Computed values

r2SCAN+rVV10 run on GaTh4Se3 [Pm-3m, cubic] finished: distance between the nearest gallium and thorium atoms = 2.98 Å, distance between the nearest thorium and selenium atoms = 2.98 Å